Computed values

1. Sc4Rh3Cu (P4/mmm), (1 1 0) slab, 9.0 Å film: r2SCAN meta-GGA work function 3.90 eV
2. Mn6Rh5Pd (Cmmm), (0 1 0) slab, 12.7 Å film: r2SCAN meta-GGA work function 4.44 eV
3. Ba3Ag5 (Cmcm), (1 1 0) slab, 8.9 Å film: GAM work function 2.64 eV
4. HfTaSe (P4/nmm), two-dimensional crystal, 1 layer: r²SCAN+rVV10 work function 4.05 eV
5. Ti3Mo3Al2 (R32), (10-10) surface, 8.1 Å film: HSE06 hybrid DFT work function 3.93 eV
6. Ti3Fe2Al (P4/mmm), (101) surface, 5.6 Å film: DFT (PBEsol) work function 4.04 eV
7. MgYbGa4 (P-6m2), (11-20) slab, 8.7 Å film: HSE06 hybrid DFT work function 3.97 eV
8. TiPdCuIn (F-43m), (110) surface, 4.4 Å film: TASK work function 3.87 eV